Calculated properties

* diyttrium tritelluride (space group Fddd), temperature: 300: HSE06 hybrid DFT lattice thermal conductivity (LTC) along the highest-LTC direction, HSE06-BTE, 300 K 2.64 W/m-K, isotopically pure mean κL at 300 K (HSE06, BTE) 2.52 W/m-K, proportion of heat-carrying phonon scattering due to 4-phonon interactions at 300 K (Peierls-Boltzmann equation, HSE06 hybrid functional) 5.5 %, phonon mean-free-path at a normalised accumulated thermal conductivity of 0.5 at 300 K (Peierls–Boltzmann equation, HSE06) 64.5 nm, lattice contribution to the a-axis thermal conductivity at 300 K (HSE06 + BTE) 2.43 W/m-K, κ_lat along the b axis at 300 K from the phonon Boltzmann equation in HSE06 2.64 W/m-K
* Sr2MgAs2 (space group Ibam), temperature: 300: HSE06 hybrid DFT lattice thermal conductivity (LTC) along the highest-LTC direction, HSE06-BTE, 300 K 2.79 W/m-K, isotopically pure mean κL at 300 K (HSE06, BTE) 2.30 W/m-K, proportion of heat-carrying phonon scattering due to 4-phonon interactions at 300 K (Peierls-Boltzmann equation, HSE06 hybrid functional) 8.7 %, phonon mean-free-path at a normalised accumulated thermal conductivity of 0.5 at 300 K (Peierls–Boltzmann equation, HSE06) 12.7 nm, lattice contribution to the a-axis thermal conductivity at 300 K (HSE06 + BTE) 2.22 W/m-K, κ_lat along the b axis at 300 K from the phonon Boltzmann equation in HSE06 1.83 W/m-K
* CdZn2S3 (space group Cmc21), temperature: 300: HSE06 hybrid DFT lattice thermal conductivity (LTC) along the highest-LTC direction, HSE06-BTE, 300 K 13.67 W/m-K, isotopically pure mean κL at 300 K (HSE06, BTE) 13.85 W/m-K, proportion of heat-carrying phonon scattering due to 4-phonon interactions at 300 K (Peierls-Boltzmann equation, HSE06 hybrid functional) 17.0 %, phonon mean-free-path at a normalised accumulated thermal conductivity of 0.5 at 300 K (Peierls–Boltzmann equation, HSE06) 285.4 nm, lattice contribution to the a-axis thermal conductivity at 300 K (HSE06 + BTE) 12.84 W/m-K, κ_lat along the b axis at 300 K from the phonon Boltzmann equation in HSE06 13.35 W/m-K
* Ga2Si2O7 (space group P21/c): HSE06 hybrid DFT lattice thermal conductivity (LTC) along the highest-LTC direction, HSE06-BTE, 300 K 11.04 W/m-K
* NiAs-type baria (space group P63/mmc), temperature: 300: HSE06 hybrid DFT lattice thermal conductivity (LTC) along the highest-LTC direction, HSE06-BTE, 300 K 4.16 W/m-K, isotopically pure mean κL at 300 K (HSE06, BTE) 3.80 W/m-K, proportion of heat-carrying phonon scattering due to 4-phonon interactions at 300 K (Peierls-Boltzmann equation, HSE06 hybrid functional) 11.3 %, phonon mean-free-path at a normalised accumulated thermal conductivity of 0.5 at 300 K (Peierls–Boltzmann equation, HSE06) 6.7 nm, lattice contribution to the a-axis thermal conductivity at 300 K (HSE06 + BTE) 3.62 W/m-K, κ_lat along the b axis at 300 K from the phonon Boltzmann equation in HSE06 3.62 W/m-K [lab value: BaO (Fm-3m): thermal conductivity 3 W/(m K) (ceramic, 298 K)]
* K2LiAlAs2 (space group Ibam), temperature: 300: HSE06 hybrid DFT lattice thermal conductivity (LTC) along the highest-LTC direction, HSE06-BTE, 300 K 4.32 W/m-K, isotopically pure mean κL at 300 K (HSE06, BTE) 2.99 W/m-K, proportion of heat-carrying phonon scattering due to 4-phonon interactions at 300 K (Peierls-Boltzmann equation, HSE06 hybrid functional) 13.0 %, phonon mean-free-path at a normalised accumulated thermal conductivity of 0.5 at 300 K (Peierls–Boltzmann equation, HSE06) 19.0 nm, lattice contribution to the a-axis thermal conductivity at 300 K (HSE06 + BTE) 3.18 W/m-K, κ_lat along the b axis at 300 K from the phonon Boltzmann equation in HSE06 1.36 W/m-K
* Ca2MnSnO6 (space group P21/c), temperature: 300: HSE06 hybrid DFT (remark: without scattering by spins) lattice thermal conductivity (LTC) along the highest-LTC direction, HSE06-BTE, 300 K 7.05 W/m-K, isotopically pure mean κL at 300 K (HSE06, BTE) 6.35 W/m-K, lattice contribution to the a-axis thermal conductivity at 300 K (HSE06 + BTE) 6.12 W/m-K, κ_lat along the b axis at 300 K from the phonon Boltzmann equation in HSE06 5.97 W/m-K, lattice thermal conductivity along the c axis at 300 K (BTE, HSE06) 6.19 W/m-K
* AgCrF6 (space group P-1), temperature: 300: HSE06 hybrid DFT (remark: without scattering by spins) lattice thermal conductivity (LTC) along the highest-LTC direction, HSE06-BTE, 300 K 3.07 W/m-K, isotopically pure mean κL at 300 K (HSE06, BTE) 1.98 W/m-K, lattice contribution to the a-axis thermal conductivity at 300 K (HSE06 + BTE) 1.93 W/m-K, κ_lat along the b axis at 300 K from the phonon Boltzmann equation in HSE06 1.57 W/m-K, lattice thermal conductivity along the c axis at 300 K (BTE, HSE06) 3.07 W/m-K
* Cu2ZnSiSe2S2 (space group C2): HSE06 hybrid DFT lattice thermal conductivity (LTC) along the highest-LTC direction, HSE06-BTE, 300 K 5.12 W/m-K
* Ti3GeO8 (space group P2/m), temperature: 300, grain: 20: HSE06 hybrid DFT lattice thermal conductivity (LTC) along the highest-LTC direction, HSE06-BTE, 300 K 8.32 W/m-K, isotopically pure mean κL at 300 K (HSE06, BTE) 5.65 W/m-K, proportion of heat-carrying phonon scattering due to 4-phonon interactions at 300 K (Peierls-Boltzmann equation, HSE06 hybrid functional) 17.3 %, phonon mean-free-path at a normalised accumulated thermal conductivity of 0.5 at 300 K (Peierls–Boltzmann equation, HSE06) 6.5 nm, lattice contribution to the a-axis thermal conductivity at 300 K (HSE06 + BTE) 3.94 W/m-K, κ_lat along the b axis at 300 K from the phonon Boltzmann equation in HSE06 8.32 W/m-K
* cubic double perovskite Ba2ScTaO6, temperature: 300: HSE06 hybrid DFT lattice thermal conductivity (LTC) along the highest-LTC direction, HSE06-BTE, 300 K 6.92 W/m-K, isotopically pure mean κL at 300 K (HSE06, BTE) 6.96 W/m-K, proportion of heat-carrying phonon scattering due to 4-phonon interactions at 300 K (Peierls-Boltzmann equation, HSE06 hybrid functional) 9.6 %, phonon mean-free-path at a normalised accumulated thermal conductivity of 0.5 at 300 K (Peierls–Boltzmann equation, HSE06) 20.0 nm, lattice contribution to the a-axis thermal conductivity at 300 K (HSE06 + BTE) 6.92 W/m-K, κ_lat along the b axis at 300 K from the phonon Boltzmann equation in HSE06 6.92 W/m-K
* Y2O2(O2) (space group C2/m): HSE06 hybrid DFT lattice thermal conductivity (LTC) along the highest-LTC direction, HSE06-BTE, 300 K 17.87 W/m-K